Computed values

According to r2SCAN+rVV10, the reaction Ru(dmpd)* + H2 → RuH(dmpd)* + H* (with that H on an atom that held the fragment) on amorphous Ta2O5 with 4.7 OH per nm², carrying the product of O-H* + Ru(dmpd)2 → O-Ru(dmpd)* + Hdmpd (1.27 nm² cell) (remark: one patch of a glass that a learned potential made; the precursor's own reaction is doubtful; the slab has a lower form) has a H-O distance of the bond formed in the reaction, in the product geometry of 0.96 Å and a Ru-H distance of the bond formed in the reaction, in the product geometry of 1.65 Å.